Simulation summary

Compound & Space group & Method & Calculated bandgap energy [eV] & measured \\
\hline
Hf-Ni compound Hf$_{2}$Ni & I4/mcm & PBEsol+DMFT & 0.0 & band gap 0 eV (C16, a metal, no gap) \\